orthorhombic Fr₂ZnTiS₄ (Fddd) was studied in r²SCAN+rVV10, where its Zn 3d orbital occupancy per atom equals 10, its centroid of the occupied Zn 3d PDOS (E_VBM = 0) equals -5.82 eV, its Ti 3d orbital occupancy per atom equals 2.7, its S 3p orbital occupancy per atom equals 4.9 and its centroid of the occupied S 3p PDOS (E_VBM = 0) equals -1.41 eV.
K2Fe(SO4)2·6H2O (P21/c) was studied in r²SCAN+U, where its S 3p orbital occupancy per atom equals 1.2, its centroid of the occupied S 3p PDOS (E_VBM = 0) equals -7.59 eV, its O 2p orbital occupancy per atom equals 5.0 and its centroid of the occupied O 2p PDOS (E_VBM = 0) equals -4.97 eV.
Within r²SCAN, tetragonal Ba₂Au₇Sb (P-4m2) is found to have a Sb 5p orbital occupancy per atom of 3.8 and an EF-referenced center of mass of the occupied Sb 5p partial DOS of -3.19 eV.
Within r²SCAN+U, Cs2Ac2PuO6 (C2/m) is found to have a Cs 5p orbital occupancy per atom of 5.9, a centroid of the occupied Cs 5p PDOS (E_VBM = 0) of -8.76 eV, an Ac 6d orbital occupancy per atom of 1.1, a centroid of the occupied Ac 6d PDOS (E_VBM = 0) of -2.58 eV, an Ac 5f orbital occupancy per atom of 0.4 and a centroid of the occupied Ac 5f PDOS (E_VBM = 0) of -2.02 eV.
Within r²SCAN, monoclinic Ca₂MgTaO₆ (P2₁/c) is found to have a Ta 5d orbital occupancy per atom of 2.4, an EF-referenced center of mass of the occupied Ta 5d partial DOS of -3.28 eV, an O 2p orbital occupancy per atom of 5.1 and an EF-referenced center of mass of the occupied O 2p partial DOS of -1.76 eV.
GdPoAt (Pmmn) was studied in r²SCAN+rVV10, where its Gd 5d orbital occupancy per atom equals 1.8, its centroid of the occupied Gd 5d PDOS (E_VBM = 0) equals -2.32 eV, its Gd 4f orbital occupancy per atom equals 7.1, its centroid of the occupied Gd 4f PDOS (E_VBM = 0) equals -5.38 eV, its Po 6p orbital occupancy per atom equals 4.5 and its centroid of the occupied Po 6p PDOS (E_VBM = 0) equals -1.70 eV.
rhombohedral Ba₂CoIrGa₆ (R-3m) was studied in r²SCAN, where its Ga 4s orbital occupancy per atom equals 1.3, its EF-referenced center of mass of the occupied Ga 4s partial DOS equals -6.49 eV, its Ga 4p orbital occupancy per atom equals 2.2 and its EF-referenced center of mass of the occupied Ga 4p partial DOS equals -3.16 eV.
Within r²SCAN, rhombohedral MgTi₃Ni₄ (R-3m) is found to have a Ti 3d orbital occupancy per atom of 3.0, an EF-referenced center of mass of the occupied Ti 3d partial DOS of -2.40 eV, a Ni 3d orbital occupancy per atom of 8.8 and an EF-referenced center of mass of the occupied Ni 3d partial DOS of -2.47 eV.
rhombohedral HfS₂ (R-3m) was studied in r²SCAN+rVV10, where its Hf 5d orbital occupancy per atom equals 2.6, its S 3p orbital occupancy per atom equals 4.6 and its centroid of the occupied S 3p PDOS (E_VBM = 0) equals -2.46 eV.
monoclinic NaCaZnScSi₄O₁₂ (C2) was studied in r²SCAN, where its O 2p orbital occupancy per atom equals 5.2 and its centroid of the occupied O 2p PDOS (E_VBM = 0) equals -2.76 eV.
Within r²SCAN+rVV10, monoclinic CsAg₂ClF₂ (P2₁/m) is found to have a Cs 5p orbital occupancy per atom of 5.9, a centroid of the occupied Cs 5p PDOS (E_VBM = 0) of -6.08 eV, an Ag 4d orbital occupancy per atom of 9.9, a centroid of the occupied Ag 4d PDOS (E_VBM = 0) of -1.82 eV, a Cl 3p orbital occupancy per atom of 5.5 and a centroid of the occupied Cl 3p PDOS (E_VBM = 0) of -2.47 eV.
Within r²SCAN, tetragonal Ni₉PdSb₂ (P4/mmm) is found to have a Ni 3d orbital occupancy per atom of 8.9, an EF-referenced center of mass of the occupied Ni 3d partial DOS of -1.93 eV, a Pd 4d orbital occupancy per atom of 9.4, an EF-referenced center of mass of the occupied Pd 4d partial DOS of -3.39 eV, a Sb 5s orbital occupancy per atom of 1.6 and an EF-referenced center of mass of the occupied Sb 5s partial DOS of -10.96 eV.
Within r²SCAN+U, Cs3Y3PuO8 (R-3m) is found to have a Pu 5f orbital occupancy per atom of 4.8, a centroid of the occupied Pu 5f PDOS (E_VBM = 0) of -1.20 eV, an O 2p orbital occupancy per atom of 5.0 and a centroid of the occupied O 2p PDOS (E_VBM = 0) of -2.34 eV.
Within r²SCAN, tetragonal LaYInGa (P4mm) is found to have a Ga 4p orbital occupancy per atom of 2.1 and an EF-referenced center of mass of the occupied Ga 4p partial DOS of -1.79 eV.
Within r²SCAN, orthorhombic La₁₂GaSi₅ (Immm) is found to have a Ga 4p orbital occupancy per atom of 2.3, an EF-referenced center of mass of the occupied Ga 4p partial DOS of -1.00 eV, a Si 3p orbital occupancy per atom of 2.8 and an EF-referenced center of mass of the occupied Si 3p partial DOS of -2.13 eV.
orthorhombic Pd₅Cu₆Zn (Immm) was studied in r²SCAN, where its Pd 4d orbital occupancy per atom equals 9.5, its EF-referenced center of mass of the occupied Pd 4d partial DOS equals -2.74 eV, its Cu 3d orbital occupancy per atom equals 9.8, its EF-referenced center of mass of the occupied Cu 3d partial DOS equals -2.34 eV, its Zn 3d orbital occupancy per atom equals 10 and its EF-referenced center of mass of the occupied Zn 3d partial DOS equals -7.28 eV.
LaSe2 (P4/nmm) was studied in r²SCAN+rVV10, where its La 5d orbital occupancy per atom equals 1.8, its La 4f orbital occupancy per atom equals 0.2, its EF-referenced center of mass of the occupied La 4f partial DOS equals -2.14 eV, its Se 4p orbital occupancy per atom equals 4.4 and its EF-referenced center of mass of the occupied Se 4p partial DOS equals -2.96 eV.
LaRh2SnAs (P4/nmm) was studied in r²SCAN, where its La 5d orbital occupancy per atom equals 2.1, its EF-referenced center of mass of the occupied La 5d partial DOS equals -2.63 eV, its La 4f orbital occupancy per atom equals 0.2, its EF-referenced center of mass of the occupied La 4f partial DOS equals -1.81 eV, its Rh 4d orbital occupancy per atom equals 8.4 and its EF-referenced center of mass of the occupied Rh 4d partial DOS equals -2.62 eV.
tetragonal Ba₂AgZn₄Ga₃ (P-4m2) was studied in r²SCAN, where its Ba 5p orbital occupancy per atom equals 6.0, its EF-referenced center of mass of the occupied Ba 5p partial DOS equals -13.44 eV, its Ag 4d orbital occupancy per atom equals 9.9, its EF-referenced center of mass of the occupied Ag 4d partial DOS equals -5.10 eV, its Zn 3d orbital occupancy per atom equals 10 and its EF-referenced center of mass of the occupied Zn 3d partial DOS equals -7.33 eV.
rhombohedral Rb₂GaTe₃O₁₂ (R-3m) was studied in r²SCAN, where its Rb 4p orbital occupancy per atom equals 6.0, its EF-referenced center of mass of the occupied Rb 4p partial DOS equals -8.36 eV, its Ga 4s orbital occupancy per atom equals 0.5, its EF-referenced center of mass of the occupied Ga 4s partial DOS equals -6.23 eV, its Ga 4p orbital occupancy per atom equals 0.8 and its EF-referenced center of mass of the occupied Ga 4p partial DOS equals -4.17 eV.
Within r²SCAN, tetragonal Ti₄MoBi₂ (I4/mcm) is found to have a Ti 3d orbital occupancy per atom of 2.9, an EF-referenced center of mass of the occupied Ti 3d partial DOS of -1.44 eV, a Mo 4d orbital occupancy per atom of 5.4, an EF-referenced center of mass of the occupied Mo 4d partial DOS of -2.33 eV, a Bi 6s orbital occupancy per atom of 1.7 and an EF-referenced center of mass of the occupied Bi 6s partial DOS of -11.18 eV.
Pd8Se (I4/mmm) was studied in r²SCAN, where its Pd 4d orbital occupancy per atom equals 9.3, its EF-referenced center of mass of the occupied Pd 4d partial DOS equals -2.51 eV, its Se 4p orbital occupancy per atom equals 4.0 and its EF-referenced center of mass of the occupied Se 4p partial DOS equals -5.41 eV.
monoclinic Na₂CdOsO₆ (P2₁/c) was studied in r²SCAN, where its Cd 4d orbital occupancy per atom equals 9.9, its centroid of the occupied Cd 4d PDOS (E_VBM = 0) equals -6.28 eV, its Os 5d orbital occupancy per atom equals 4.6, its centroid of the occupied Os 5d PDOS (E_VBM = 0) equals -5.55 eV, its O 2p orbital occupancy per atom equals 4.9 and its centroid of the occupied O 2p PDOS (E_VBM = 0) equals -2.16 eV.
Within r²SCAN, tetragonal Ni₅Cu₂Sb (I4/mmm) is found to have a Ni 3d orbital occupancy per atom of 9.0, an EF-referenced center of mass of the occupied Ni 3d partial DOS of -1.77 eV, a Cu 3d orbital occupancy per atom of 9.7, an EF-referenced center of mass of the occupied Cu 3d partial DOS of -2.92 eV, a Sb 5s orbital occupancy per atom of 1.6 and an EF-referenced center of mass of the occupied Sb 5s partial DOS of -11.09 eV.